Computed values

At the r2SCAN with semicore states level, an O atom (bonded to 1 In and 2 Ga at 1.85 to 2.11 Å) in amorphous In-Ga oxide (In:Ga = 1:2) (defect-free, quenched sample 4) (remark: such values missed their lab check; a learned potential made the glass) shows a ¹⁷O C_Q of 5.39 MHz. At the harmonic transition-state theory on RPBE//rev-vdW-DF2 level, the reaction Cu(cyclo[CCHCHCHCH])(P(CH3)3)* → Cu(P(CH3)3)* + cyclo[CCHCHCHCH]* on Al/Cu-terminated θ-CuAl2(101) shows a log10 of the forward rate constant in s⁻¹ at 200 °C of 9.6, a log10 of the forward rate constant in s⁻¹ at 300 °C of 10.0, a log10 of the forward rate constant in s⁻¹ at 400 °C of 10.3 and a log10 of the backward rate constant in site⁻¹ s⁻¹ at 300 °C and unit coverages of 7.5.